First-principles data

1. CrB-type strontium monosilicide, gap: HSE06, wavelength: 260, period: 100, width: 30, height: 150: r²SCAN, with independent particles film refractive index at 260 nm 1.81, k$_{film}$(260 nm) 2.23